Simulation summary

rev-vdW-DF2 run on alpha-cristobalite SiO2 (101) surface carrying 4.9 × 10¹⁴ single silanols/cm², band of the symmetric C-H stretch of CH3 bonded to Si (3 modes per cell) at the reacting site before the step O-SiMe3* + AlMe3 → O-AlMe2* + SiMe4 (earlier: SiMe3(NMe2) binds at O-H and loses NMe2 as HNMe2), 1.6 nm² surface cell (remark: not checked against measurements) finished: IIR per cell (E ⊥ surface) = 2.5 km/mol
r²SCAN+rVV10 run on otherwise H-passivated (111) surface of Si, band of the antisymmetric Si-H stretch of SiH3 bonded to Si (2 modes per cell) at the reacting site after the step SiH4(g) → SiH3* + H* (at two neighbouring top atoms (bare Si and bare Si)), 1.2 nm² surface cell (remark: not checked against measurements; the product may have lower forms) finished: IIR per cell (E ⊥ surface) = 0.1 km/mol
PBEsol run on a-InGaZnO4 with 6.9 surface OH sites per nm², band of the bend of OH bonded to Ga (the higher in wavenumber of 2 such; one mode per cell) at the reacting site before the step O-H* + WF6 → O-WF5* + HF, 1.2 nm² surface cell (remark: not checked against measurements; one small patch, and a learned potential made the glass; rough, from few k-points) finished: per-cell infrared absorption intensity summed over x and y in the surface plane = 94 km/mol